r2SCAN predicts that Ta₂Ba₂O₇ (Cmcm) (pressurized to 20 GPa) has an a of 3.942 Å, a lattice parameter b of 25.12 Å, a unit cell dimension c of 5.654 Å, a density of 8.882 g cm⁻³, an average nearest-neighbor distance of 2.013 Å and a first-shell ⟨d⟩ at the Ba site of 2.714 Å.
r2SCAN predicts that Si₇C (P4̄m2) has an a of 3.649 Å, a unit cell dimension c of 10.43 Å, a density of 2.495 g cm⁻³, an average nearest-neighbor distance of 2.217 Å, a minimum first-shell coordination distance d_min of Si of 2.076 Å and a distance from silicon to the furthest atom in its first coordination sphere of 2.307 Å.
r2SCAN predicts that Sb₃Se₂ (R3̄m) has an a of 4.102 Å, a unit cell dimension c of 29.33 Å, a density of 6.099 g cm⁻³, an average nearest-neighbor distance of 2.871 Å, a minimum first-shell coordination distance d_min of Se of 2.876 Å and a distance from selenium to the furthest atom in its first coordination sphere of 3.408 Å.
r2SCAN predicts that CaSbO₂Cl (P2₁/m) (+2% isotropic strain within the (001) plane) has an a of 6.581 Å, a lattice parameter b of 4.102 Å, a unit cell dimension c of 7.519 Å, a density of 3.883 g cm⁻³, an average nearest-neighbor distance of 2.232 Å and a minimum first-shell coordination distance d_min of O of 1.957 Å.
r2SCAN gives GaY₂Si₂ (C2/m) an a of 7.130 Å, a lattice parameter b of 8.618 Å, a unit cell dimension c of 4.041 Å, a density of 4.929 g cm⁻³, an average nearest-neighbor distance of 2.688 Å and an average distance d_avg from Ga to the 4 nearest atoms of 2.668 Å.
HSE06 gives MgHgZn2Te4 (Cm) an a of 16.51 Å, a lattice parameter b of 4.463 Å, a unit cell dimension c of 7.757 Å, a density of 5.667 g cm⁻³, an average nearest-neighbor distance of 2.703 Å and a conventional-cell β of 117.4 °.
r2SCAN predicts that GaAlBAs3 (P3m1) (at 7.5 GPa) has an a of 3.703 Å, a unit cell dimension c of 9.283 Å, a density of 5.006 g cm⁻³, an average nearest-neighbor distance of 2.219 Å, a minimum first-shell coordination distance d_min of Al of 2.334 Å and a distance from aluminum to the furthest atom in its first coordination sphere of 2.373 Å.
r2SCAN predicts that CuSc₃O₆ (P1̄) (+1.5% isotropic strain within the (010) plane) has an a of 3.308 Å, a lattice parameter b of 5.094 Å, a unit cell dimension c of 6.704 Å, a density of 4.427 g cm⁻³, an average nearest-neighbor distance of 1.954 Å and a minimum first-shell coordination distance d_min of Sc of 2.058 Å.
r2SCAN+D3(BJ) gives SbN₉ (R3̄) (pressurized to 2 GPa) an a of 7.033 Å, a unit cell dimension c of 18.37 Å, a density of 3.138 g cm⁻³, an average nearest-neighbor distance of 1.261 Å, a minimum first-shell coordination distance d_min of Sb of 2.163 Å and a distance from antimony to the furthest atom in its first coordination sphere of 2.163 Å.
As measured, IrTi3 (Pm-3n) has a = 5.009 Å (A15). r2SCAN predicts that A15 IrTi₃ has an a of 4.995 Å, a density of 8.947 g cm⁻³, an average nearest-neighbor distance of 2.571 Å and an average distance d_avg from Ir to the 12 nearest atoms of 2.793 Å.
r2SCAN gives Pb₃SrS₄ (R3̄m) (-1% [11̄00] uniaxial strain) an a of 4.212 Å, a unit cell dimension c of 41.73 Å, a density of 6.468 g cm⁻³, an average nearest-neighbor distance of 2.985 Å, a minimum first-shell coordination distance d_min of S of 2.983 Å and a distance from sulfur to the furthest atom in its first coordination sphere of 3.015 Å.
Measurements on SiS2 (Ibam) find a density of 2020 kg/m³ (298 K). r2SCAN+D3(BJ) predicts that CdI2-type SiS2 (P-3m1) has an a of 3.272 Å, a unit cell dimension c of 5.839 Å, a density of 2.828 g cm⁻³, an average nearest-neighbor distance of 2.299 Å, a minimum first-shell coordination distance d_min of Si of 2.299 Å and a distance from silicon to the furthest atom in its first coordination sphere of 2.299 Å.